Simulation summary

Within r2SCAN, TaPdGa (F-43m) is found to have a magnetization M of 0.00 μ_B/atom.
Within r2SCAN, LiScTiO₄ (I-4m2, #119) is found to have a magnetization M of 0.00 μ_B/atom.
Within PBE, Cs2AuBi (Cmcm) is found to have a magnetization M of 0.00 μ_B/atom.
ordered Cs₀.₅Rb₀.₅F (Fm-3m, #225) was studied in r2SCAN+rVV10, where its magnetization M equals 0.00 μ_B/atom.
HfGePo₂Te₂ (Cm, #8) was studied in vdW-DF-cx, where its magnetization M equals 0.00 μ_B/atom.
EuMgSc2O5 (Cmcm) was studied in PBE, where its magnetization M equals 0.00 μ_B/atom.
alpha-alane (aluminum hydride) was studied in r2SCAN, where its magnetization M equals 0.00 μ_B/atom.
Within r2SCAN+rVV10, HgHfN₂ (R-3m, #166) is found to have a magnetization M of 0.00 μ_B/atom.